Formula, Space group, Case, Functional, Remark, Result
gas-phase reaction Zn(vinyl)Cl → ZnHCl + C2H2, -, -, CCSD(T)//PBE0-D3(BJ), not checked against measurements, one-step enthalpic barrier at 298 K 256.6 kJ mol⁻¹
C, Fd-3m, "Pd on C's site, charge +1, 1 unpaired electron, no free-carrier scattering", HSE06 (partly with r2SCAN force constants) + T-matrix and Boltzmann transport, "the same calculation in r2SCAN missed its lab check on dopants that give free carriers; leaves out scattering by the defect's spin or reorientation; rough, as its spin state depends on the k-points", lattice heat conductivity for 1 × 10¹⁷ defects per cubic centimetre at 300 K 2590 W/m·K; phonon heat conductivity for 1 × 10¹⁸ defects per cubic centimetre at 300 K 2360 W/m·K; lattice heat conductivity for 1 × 10¹⁹ defects per cubic centimeter at 300 K 1470 W/m·K; lattice heat conductivity for 1 × 10²⁰ defects per cubic centimetre at 300 K 436 W/m·K
short-circuited TiN(111)/Hf0.5Zr0.5O2(001)/TiN(111) capacitor with a polar Pca2_1 film and Ti-terminated electrodes, -, "film: 8 cation layers of ordered alloy, electrodes: rock-salt TiN strained to film, model: abrupt and single-domain, P reference: cubic fluorite, top interface: 1/2 N added per outermost cation, P direction: away from top", PBEsol on r2SCAN+rVV10 geometries, the same calculation in HSE06 missed its lab check; the film became distorted at an interface, electron SBH at the interface on the tail side of the polarization vector 0.97 eV; conduction-band offset from the electrode Fermi level (P toward the interface) 0.40 eV; hole barrier Φh at the interface with negative bound polarization charge 3.03 eV; hole barrier height for polarization directed toward the interface 3.61 eV
"adsorbed Ru monomer on compressively strained Co(0001) (3%, biaxial)", -, -, r2SCAN+rVV10, not checked against measurements, lowest-barrier direction's hop activation energy 0.033 eV
HfZrO4, "Pc, monoclinic", "Ta-H pair (Ta_Hf–H_i), polar orthorhombic phase, Hf and Zr in alternate (001) planes, charge -2, C1 symmetry, local vibrational mode: the highest of 3", r2SCAN, -, ν_harm 1848 1/cm; harmonic frequency with the defect's H replaced by D 1314 1/cm
bare Mo(110), -, "adsorbed product of the step SiH3(NiPr2) → SiH3* + NiPr2*, coverage 0.89 per nm²", r2SCAN on r2SCAN+rVV10 geometries, the product may have lower forms, work function with the adsorbate present 3.66 eV
Ta, "Im-3m, cubic", "under (112)[-1-11] shear, all other stress components relaxed", PBEsol, -, Cauchy shear stress at 1.4% shear strain 0.88 GPa; Cauchy shear stress at 3.5% shear strain 2.15 GPa; Cauchy shear stress at 7% shear strain 4.11 GPa; Cauchy shear stress at 10.5% shear strain 5.50 GPa; Cauchy shear stress at 14% shear strain 6.29 GPa
C-for-N substitution at the (21-30) 180° domain wall of wurtzite-structure AlN, -, "IDB* wall with kinks 2½ cells apart that move as it steps, under -2% biaxial strain transverse to the polar axis, one defect of charge -1 per 81 Å² of wall", HSE06 on r2SCAN+rVV10 geometries, "not checked against measurements; uncorrected for its images' field, which can attract the wall", energy of attraction between the defect and the domain wall (negative if they repel) 0.011 eV; abs(ΔE) between the two domains 0.000 eV
"Si(100)(2×1)-H, one H atop each dimer atom", -, "etch step (*Si)2SiF2 + HF(g) + NH3(g) → (*Si)SiF3 + *SiH + NH3(g) (HF breaking the Si-Si back bond, with NH3 as the proton's relay; once the site has reacted with 1 HF), 1.18 nm² surface cell", ωB97M-V//r2SCAN+rVV10, r2SCAN+rVV10 missed its lab check on barriers, activation energy from the adsorbed state 0.69 eV; transition state energy with respect to the separated reactants -0.27 eV; reverse activation barrier relative to the adsorbed products 1.31 eV
amorphous SiO2 with 4.1 OH per nm², -, "surface Si atom (bonded to 3 O, and to C of the adsorbate; 1.2 Å below the adsorbate-free surface's top heavy atom) beside reacted C2H4 (inserted into a surface Si-O bond), coverage 0.69 per nm²", PBEsol ΔSCF on r2SCAN+rVV10 geometries, "its lab check passed, but had no case like this; one small patch, and a learned potential made the glass; the surface is metastable, as it has a lower form; other products may be lower", Si 2p3/2 XPS peak position on a binding-energy scale zeroed at the adsorbate-free surface's vacuum level and calibrated with one measured line 108.13 eV; Si 2p3/2 binding energy shift relative to the substrate peak -0.46 eV
P6₃mc phase of GaN with 1.39% of its nitrogen atoms replaced by sulfur (6.1×10²⁰ cm⁻³), -, "periodic charge-neutral doping, pristine r2SCAN lattice constants, SOC not included", LAK on r2SCAN geometries, the same calculation in HSE06 missed its lab check, "computed electron-induced band gap change in the pristine host (jellium model, equal carrier density) -0.010 eV; blue shift of the absorption edge of the undoped host at the same electron concentration in jellium 1.041 eV; optical mass of the pristine host at the same free-electron density with compensating jellium 0.373 mₑ; unscreened Drude plasma energy with the dopants replaced by jellium at the same free-electron density 1.50 eV"
"amorphous multicomponent oxide with In, Ga and Zn cations in a mole ratio of 4:2:3", -, "Zn atom (bonded to 5 O; 3.94 Å from the defect) at an O vacancy holding one H (charge -1; as H on metal; the missing O was bonded to 1 In, 1 Ga and 2 Zn; nearest metals Zn at 1.6 Å, In at 2.0 Å, In at 2.2 Å, Zn at 2.3 Å and Ga at 3.0 Å)", r2SCAN, "such values missed their lab check; a learned potential made the glass; it may ionize in a larger cell; metals trap two of the electrons, and in HSE06 such forms are almost never as stable as charge +1", ⁶⁷Zn C_Q 13.5 MHz; electric-field-gradient (EFG) asymmetry η 0.68
gas-phase dissociative electron attachment e⁻ + iPrCpH → C5H5 (SMILES [C]1=CC=CC1) + iPr⁻, -, parent molecule: 1-isopropylcyclopentadiene, ωB97M-V//ωB97X-D3(BJ), not checked against measurements, 0 K thermochemical limit for the reaction 4.76 eV
gas-phase dissociative ionization e⁻ + SiCl(OMe)2 → SiCl(OMe)⁺ + OCH3 + 2 e⁻, -, -, PBE0-D3(BJ)//ωB97X-D3(BJ), not checked against measurements, 0 K thermochemical limit for the reaction 11.80 eV
SiC, "P63mc, hexagonal", "P_C at a triple Shockley stacking fault (3SSF) of type (5,3) on (0001), 4H polytype, Zhdanov notation read towards the Si face, charge state +1, referenced to its bulk cubic site on the lower-energy side of the polar fault", PBEsol on rescaled r2SCAN geometries (VASP), not checked against measurements; uncertain by about 0.01 eV from the potential step across the fault, segregation energy in a cubic-stacked layer 0.9 Å from the fault centre towards the cation face 0.224 eV; relative defect energy ΔE at a cubic (k) site 1.6 Å from the fault mid-plane towards the anion-polar face 0.170 eV; relative defect energy ΔE at a cubic (k) site 4.1 Å from the fault mid-plane towards the anion-polar face 0.107 eV
GaAs, "F-43m, cubic", "(111) coherent twin boundary, rotation twin, 3% tensile strain normal to the plane, including the work done against that constant stress", r2SCAN, not checked against measurements, planar fault energy 19.0 mJ/m²
"amorphous multicomponent oxide with In, Ga and Zn cations in a mole ratio of 1:3:2", -, "O atom (bonded to 2 In, 1 Ga and 1 Zn; 3.24 Å from the defect) at an O vacancy holding one H (charge +1; as H on metal; the missing O was bonded to 2 In, 1 Ga and 1 Zn; nearest metals Ga at 1.7 Å, In at 2.1 Å, In at 2.6 Å, Zn at 2.6 Å and Ga at 3.7 Å)", HSE06 on r2SCAN geometries, such values missed their lab check; a learned potential made the glass, C_Q (e²qQ/h) of ¹⁷O -3.02 MHz
the gas-phase dissociative ionization e⁻ + BH2(SiH3) → BH2⁺ + SiH3 + 2 e⁻, -, -, CCSD(T)//ωB97X-D3(BJ), not checked against measurements, 0 K thermochemical limit for the reaction 11.86 eV
"second intermediate in the aqueous cleavage of the Sn-O bond of Sn(OH)3-OZn(OH)(H2O)2 (a cluster model of an oxide of In, Ga, Zn or Sn, such as IGZO or ITO) by HF with H3O⁺", -, "3 further explicit waters, etchant at 1 mol/L, its parts already together, a path on which the metal first binds the new group; at this point: with the bond whole and a new group other than water on the metal", ωB97M-V/SMD//B3LYP-D4, -, Wiberg bond index of the Sn–O bond to the leaving group 0.20; IAO partial charge of the central Sn 1.98 e; IAO partial charge of the leaving oxygen atom -0.78 e; Sn–F Wiberg index for the newly created bond 0.47
amorphous InGaZnO4 (cooled at 270 K/ps), -, "O atom (bonded to 1 Ga and 3 Zn; 2.89 Å from the defect) at an O vacancy holding two H (charge +2; as one H on metal and a hydroxyl; the missing O was bonded to 3 Zn; nearest metals Zn at 1.8 Å, Zn at 2.2 Å, Zn at 2.5 Å, Zn at 3.2 Å and In at 3.7 Å)", LAK on r2SCAN geometries, "such values missed their lab check; a learned potential made the glass; the sign means little, as η is near 1", C_Q (e²qQ/h) of ¹⁷O -3.45 MHz
non-crystalline In2O3, -, "O atom (bonded to 4 In; 3.70 Å from the defect) at an O vacancy holding one H (charge +1; as H on metal; the missing O was bonded to 4 In; nearest metals In at 2.0 Å, In at 2.1 Å, In at 2.4 Å, In at 2.4 Å and In at 3.7 Å)", HSE06 on r2SCAN geometries, such values missed their lab check; a learned potential made the glass, C_Q (e²qQ/h) of ¹⁷O 3.64 MHz
third transition state in the aqueous cleavage of the Si-O bond of SiF3-OPO(OH)2 (a cluster model of phosphosilicate glass) by acid hydrolysis with H3O⁺, -, "3 further explicit waters, etchant at 1 mol/L, associative path; at this point: Si-O breaks and H transfer", ωB97M-V/SMD//B3LYP-D4, -, Wiberg bond index of the Si–O bond to the leaving group 0.23; IAO partial charge of the central Si 2.08 e; IAO partial charge of the leaving oxygen atom -0.96 e
the reaction SiH2* → SiH* + H* on Cu(111), -, -, RPBE//rev-vdW-DF2, not checked against measurements, ΔE_rxn (species adsorbed separately) -0.03 eV
amorphous HfO2 on amorphous In3GaZn2O8, -, In atom (bonded to 7 O at 2.08 to 2.48 Å; 4.8 Å into the amorphous In3GaZn2O8 from the interface) in a stack, HSE06 ΔSCF, atoms' shifts narrowly missed their lab check; one small model of the interface, In 3d binding energy shift relative to the average inside the amorphous In3GaZn2O8 -0.39 eV